Computed values

r2SCAN on HSE06 geometries run on wurtzite AlN (P63mc), vacancy of Al next to a vacancy of N, charge -1, spin 1/2, about Cs symmetry, nucleus: Al with 3 N at 1.84 to 1.85 Å, with the most spin, mean of 2 alike (remark: the isotropic part lacks core polarization) finished: isotropic hyperfine parameter a for ²⁷Al = 124 MHz, b(²⁷Al) = (A∥ − A_iso)/2 = 16.3 MHz
PBEsol on HSE06 geometries run on alpha-Al₂O₃, Ga(Al), charge -1, spin 1/2, about C3 symmetry, nucleus: Al with 6 O at 1.85 to 1.99 Å, 3.37 Å from the atom with the most spin, mean of 3 alike (remark: this charge is never the stable one; the isotropic part lacks core polarization) finished: isotropic hyperfine parameter a for ²⁷Al = 11.5 MHz, b(²⁷Al) = (A∥ − A_iso)/2 = 0.49 MHz